DFT results

Within r2SCAN+rVV10, SbAsTe3 (space group C2/m) is found to have a Sb 5s PDOS per atom integrated over occupied states of 1.9, a band center ε_5s − E_VBM of occupied Sb states of -8.86 eV, a Sb 5p PDOS per atom integrated over occupied states of 2.7, a band center ε_5p − E_VBM of occupied Sb states of -4.10 eV, an As 4s PDOS per atom integrated over occupied states of 1.9 and a band center ε_4s − E_VBM of occupied As states of -10.97 eV.

Within r²SCAN, ScHfIrZn (space group F-43m) is found to have a Zn 3d PDOS per atom integrated over occupied states of 9.9 and a barycentre of the filled part of the Zn 3d band referenced to the Fermi energy of -7.68 eV.

Within r2SCAN+U, ZnMnP2O7 (space group P-1) is found to have a Zn 3d PDOS per atom integrated over occupied states of 10, a band center ε_3d − E_VBM of occupied Zn states of -4.92 eV, a Mn 3d PDOS per atom integrated over occupied states of 5.2, a band center ε_3d − E_VBM of occupied Mn states of -2.19 eV, a P 3p PDOS per atom integrated over occupied states of 1.1 and a band center ε_3p − E_VBM of occupied P states of -6.69 eV.

C13H12N4O3S (space group P21/m) was studied in r2SCAN+rVV10, where its C 2p PDOS per atom integrated over occupied states equals 2.5, its band center ε_2p − E_VBM of occupied C states equals -5.90 eV, its H 1s PDOS per atom integrated over occupied states equals 0.7, its band center ε_1s − E_VBM of occupied H states equals -6.01 eV, its O 2p PDOS per atom integrated over occupied states equals 4.6 and its band center ε_2p − E_VBM of occupied O states equals -3.73 eV.